r²SCAN, of the electrons alone, at long wavelengths run on PbLuCuSe2S [Cmcm] finished: index of refraction = 3.204, linear birefringence = 0.068
r²SCAN, of the electrons alone, at long wavelengths run on CsClF [I4/mmm] finished: index of refraction = 1.622, linear birefringence = 0.401
r²SCAN, of the electrons alone, at long wavelengths run on CaCd2P2 [P-3m1] finished: index of refraction = 3.149, linear birefringence = 0.064
r²SCAN, of the electrons alone, at long wavelengths run on CsHfF5 [Cm] finished: index of refraction = 1.525, linear birefringence = 0.037